DFT results

1. freestanding (0001)-oriented α-Al$_{2}$O$_{3}$ (corundum structure, R$\bar{3}$c) film 7 cation layers thick, 1 scandium in place of aluminum per 78 Å² cell, outermost cation layer, clean surfaces, 2×2, Miller indices from a 4.8×4.8×13.0 Å cell: r2SCAN+rVV10 (remark: not checked against measurements) average effective coordination number of Sc 3.0, average Sc–ligand distance in the first coordination shell 1.883 angstrom, mean Bader charge q$_{B}$ of scandium 2.00 e, avg. bond-vector change (far from dopants) 0.00 angstrom